DFT results

compound & space group & case & method & remark & theoretical smallest direct gap [eV] \\
\hline
Hf₂Zr₂Se₇Te & Pm, #6 & +1.5% uniaxial strain along [100], other dimensions held & BEEF-vdW & doubtful: the gap is so narrow that the bands may be crossed or inverted & 0.018 \\